Q: What does transition-state theory on optB88-vdW//r2SCAN+rVV10 give for bis(ethylbenzene)molybdenum adsorbed on amorphous Al2O3 surface with 7.2 F atoms per nm² (2.22 nm² cell) (remark: not checked against measurements; a structure isn't fully relaxed; one patch of a glass that a learned potential made; the slab has a lower form)?
A: The activation energy of non-dissociative desorption at 250 °C (Arrhenius) is 1.30 eV, the log10 of the first-order rate constant for molecular desorption in s⁻¹ at 150 °C is 2.8, the log10 of the first-order rate constant for molecular desorption in s⁻¹ at 250 °C is 5.8, the log10 of the first-order rate constant for molecular desorption in s⁻¹ at 350 °C is 7.8 and the log10 of the first-order rate constant for molecular desorption in s⁻¹ at 450 °C is 9.2.

Task: estimate the transition-state theory on rev-vdW-DF2//r2SCAN+rVV10 result for HfI4 adsorbed on a full inhibitor layer of bis(dimethylamino)dimethylsilane (bound by SiMe2(NMe2)2 → SiC6H17N2* + ½ H2; 1.9 per nm²), less one molecule per cell, on clean ruthenium (0001) surface (1.57 nm² cell) (remark: not checked against measurements; with estimated vibrations).
Answer: activation energy of non-dissociative desorption at 250 °C (Arrhenius) 3.70 eV, log10 of the first-order rate constant for molecular desorption in s⁻¹ at 150 °C -25.5, log10 of the first-order rate constant for molecular desorption in s⁻¹ at 250 °C -17.1 and log10 of the first-order rate constant for molecular desorption in s⁻¹ at 350 °C -11.4

Q: What does transition-state theory on optB88-vdW//r2SCAN+rVV10 give for H2 adsorbed on TiN(111), with a full layer of O in the places of the next N, and H on one O in three, carrying the product of O-H* + Mo(NMe2)4 → O-Mo(NMe2)3* + HNMe2 (0.93 nm² cell) (remark: not checked against measurements; the precursor's own reaction is doubtful)?
A: The activation energy of non-dissociative desorption at 250 °C (Arrhenius) is 0.07 eV, the log10 of the first-order rate constant for molecular desorption in s⁻¹ at 150 °C is 12.3, the log10 of the first-order rate constant for molecular desorption in s⁻¹ at 250 °C is 12.5, the log10 of the first-order rate constant for molecular desorption in s⁻¹ at 350 °C is 12.6 and the log10 of the first-order rate constant for molecular desorption in s⁻¹ at 450 °C is 12.6.

Task: estimate the transition-state theory on optB88-vdW//r2SCAN+rVV10 result for MoF6 adsorbed on O-precovered Mo(110) (θ = 0.5 ML, threefold hollows, 2×1 structure) (1.12 nm² cell) (remark: not checked against measurements; includes a rearrangement of the surface).
Answer: activation energy of non-dissociative desorption at 250 °C (Arrhenius) 1.64 eV, log10 of the first-order rate constant for molecular desorption in s⁻¹ at 150 °C -3.5, log10 of the first-order rate constant for molecular desorption in s⁻¹ at 250 °C 0.3, log10 of the first-order rate constant for molecular desorption in s⁻¹ at 350 °C 2.8 and log10 of the first-order rate constant for molecular desorption in s⁻¹ at 450 °C 4.6

Task: estimate the transition-state theory on optB88-vdW//r2SCAN+rVV10 result for bis(1-dimethylamino-2-propoxo)nickel adsorbed on a full inhibitor layer of (dimethylamino)trimethylsilane (bound by SiMe3(NMe2) + H* → SiC3H9* + C2H7N; 0.7 per nm²) on SiOCH, modeled as methylated amorphous SiO2 with 2.8 Si-CH3 and 1.4 OH per nm² (1.45 nm² cell) (remark: not checked against measurements; one patch of a glass that a learned potential made; the slab may have a lower form; with estimated vibrations).
Answer: activation energy of non-dissociative desorption at 250 °C (Arrhenius) 1.08 eV, log10 of the first-order rate constant for molecular desorption in s⁻¹ at 150 °C 6.1, log10 of the first-order rate constant for molecular desorption in s⁻¹ at 250 °C 8.6 and log10 of the first-order rate constant for molecular desorption in s⁻¹ at 350 °C 10.2

Task: estimate the transition-state theory on rev-vdW-DF2//r2SCAN+rVV10 result for MoO2Cl2 adsorbed on a full inhibitor layer of aniline (bound by aniline → C6H6N* + ½ H2; 3.7 per nm²), less one molecule per cell, on clean copper (110) surface (1.08 nm² cell) (remark: not checked against measurements; with estimated vibrations).
Answer: activation energy of non-dissociative desorption at 400 °C (Arrhenius) 2.02 eV, log10 of the first-order rate constant for molecular desorption in s⁻¹ at 250 °C -2.3, log10 of the first-order rate constant for molecular desorption in s⁻¹ at 400 °C 2.1 and log10 of the first-order rate constant for molecular desorption in s⁻¹ at 550 °C 4.8

Q: What does transition-state theory on optB88-vdW//r2SCAN+rVV10 give for (cyclopentadienyl)indium adsorbed on amorphous HfO2 surface with an OH density of 6.7 nm⁻² (1.19 nm² cell) (remark: not checked against measurements; one patch of a glass that a learned potential made)?
A: The activation energy of non-dissociative desorption at 250 °C (Arrhenius) is 0.83 eV, the log10 of the first-order rate constant for molecular desorption in s⁻¹ at 150 °C is 6.0, the log10 of the first-order rate constant for molecular desorption in s⁻¹ at 250 °C is 7.9, the log10 of the first-order rate constant for molecular desorption in s⁻¹ at 350 °C is 9.2 and the log10 of the first-order rate constant for molecular desorption in s⁻¹ at 450 °C is 10.1.

Q: What does transition-state theory on HSE06-D3(BJ)//r2SCAN+rVV10 give for H2 adsorbed on amorphous MoO3 with 4.1 OH per nm² (a model of molybdenum's native oxide), carrying the product of O-H* + Ru(acac)3 → O-Ru(acac)2* + Hacac (1.46 nm² cell) (remark: not checked against measurements; one patch of a glass that a learned potential made; the precursor's own reaction is doubtful)?
A: The activation energy of non-dissociative desorption at 250 °C (Arrhenius) is 0.01 eV, the log10 of the first-order rate constant for molecular desorption in s⁻¹ at 150 °C is 12.2, the log10 of the first-order rate constant for molecular desorption in s⁻¹ at 250 °C is 12.3, the log10 of the first-order rate constant for molecular desorption in s⁻¹ at 350 °C is 12.3 and the log10 of the first-order rate constant for molecular desorption in s⁻¹ at 450 °C is 12.3.

Q: What does transition-state theory on r2SCAN+rVV10 give for H2 adsorbed on wurtzite CoO(0001) with 5.7 bridging OH per nm² (a model of cobalt's native oxide), carrying the product of Ru(tmm)(CO)3 → C7H5O3Ru* + H* (by C-H scission, and then H2O leaves to the gas, taking the surface's OH with it) (1.40 nm² cell) (remark: not checked against measurements; the precursor's own reaction is doubtful)?
A: The activation energy of non-dissociative desorption at 250 °C (Arrhenius) is 0.20 eV, the log10 A (s⁻¹), molecular desorption, 250 °C is 13.1, the log10 of the first-order rate constant for molecular desorption in s⁻¹ at 150 °C is 10.7, the log10 of the first-order rate constant for molecular desorption in s⁻¹ at 250 °C is 11.2, the log10 of the first-order rate constant for molecular desorption in s⁻¹ at 350 °C is 11.5 and the log10 of the first-order rate constant for molecular desorption in s⁻¹ at 450 °C is 11.7.

Task: estimate the transition-state theory on rev-vdW-DF2//r2SCAN+rVV10 result for H2 adsorbed on Cu2O(100), 5.6 bridging OH per nm², as native-oxide model for Cu, with O-MoOCl3* from MoOCl4 + O-H* → O-MoOCl3* + HCl (1.43 nm² cell) (remark: not checked against measurements; the precursor's own reaction is doubtful).
Answer: activation energy of non-dissociative desorption at 250 °C (Arrhenius) 0.01 eV, log10 of the first-order rate constant for molecular desorption in s⁻¹ at 150 °C 12.3, log10 of the first-order rate constant for molecular desorption in s⁻¹ at 250 °C 12.3, log10 of the first-order rate constant for molecular desorption in s⁻¹ at 350 °C 12.3 and log10 of the first-order rate constant for molecular desorption in s⁻¹ at 450 °C 12.3

Task: estimate the transition-state theory on optB88-vdW//r2SCAN+rVV10 result for tetrakis(tert-butoxo)hafnium adsorbed on a full inhibitor layer of butanethiol (bound by BuSH → C4H9S* + ½ H2; 6.1 per nm²), less one molecule per cell, on clean tungsten (110) surface (1.48 nm² cell) (remark: not checked against measurements; the reference layer relaxed to a lower form; with estimated vibrations).
Answer: activation energy of non-dissociative desorption at 250 °C (Arrhenius) 1.23 eV, log10 of the first-order rate constant for molecular desorption in s⁻¹ at 150 °C 6.2, log10 of the first-order rate constant for molecular desorption in s⁻¹ at 250 °C 9.0 and log10 of the first-order rate constant for molecular desorption in s⁻¹ at 350 °C 10.9

Task: estimate the transition-state theory on r2SCAN+rVV10 result for bis(ethylcyclopentadienyl)ruthenium adsorbed on a full inhibitor layer of aniline (bound by aniline → aniline*; 1.3 per nm²), less one molecule per cell, on bare Ir(111) (1.59 nm² cell) (remark: not checked against measurements; with estimated vibrations).
Answer: activation energy of non-dissociative desorption at 250 °C (Arrhenius) 1.24 eV, log10 A (s⁻¹), molecular desorption, 250 °C 18.2, log10 of the first-order rate constant for molecular desorption in s⁻¹ at 150 °C 3.5, log10 of the first-order rate constant for molecular desorption in s⁻¹ at 250 °C 6.3 and log10 of the first-order rate constant for molecular desorption in s⁻¹ at 350 °C 8.2

Task: estimate the transition-state theory on optB88-vdW//r2SCAN+rVV10 result for HfCl4 adsorbed on a full inhibitor layer of butylphosphonic acid (bound by BuPO3H2 + OH* → PC4H10O3* + H2O; 1.4 per nm²) on amorphous WO3 with 4.1 OH per nm² (a model of tungsten's native oxide) (1.46 nm² cell) (remark: not checked against measurements; one patch of a glass that a learned potential made; the adsorbed precursor has a lower state, perhaps behind a barrier; with estimated vibrations).
Answer: activation energy of non-dissociative desorption at 250 °C (Arrhenius) 1.17 eV, log10 of the first-order rate constant for molecular desorption in s⁻¹ at 150 °C 3.5, log10 of the first-order rate constant for molecular desorption in s⁻¹ at 250 °C 6.2 and log10 of the first-order rate constant for molecular desorption in s⁻¹ at 350 °C 8.0

Q: What does transition-state theory on r2SCAN+rVV10 give for H2 adsorbed on hydroxylated monoclinic ZrO2(-111), with 4.5 bridging OH per nm², carrying the product of Ru(dmbd)(CO)3 → Ru(dmbd)(CO)2* + CO (1.33 nm² cell) (remark: not checked against measurements)?
A: The activation energy of non-dissociative desorption at 250 °C (Arrhenius) is 0.10 eV, the log10 A (s⁻¹), molecular desorption, 250 °C is 14.0, the log10 of the first-order rate constant for molecular desorption in s⁻¹ at 150 °C is 12.8 and the log10 of the first-order rate constant for molecular desorption in s⁻¹ at 250 °C is 13.0.